DFT results

Q: What does optB86b-vdW give for monolayer WS2 on a polar monolayer of α-In2Se3 (√7×√7 on 2×2 cells, rotated by 19°, the polar layer strained to fit, the polar layer's dipole towards WS2, which lies on its fourfold side) (remark: not checked against measurements)?
A: The voltage of the top-side vacuum with respect to the bottom-side vacuum is 1.113 V.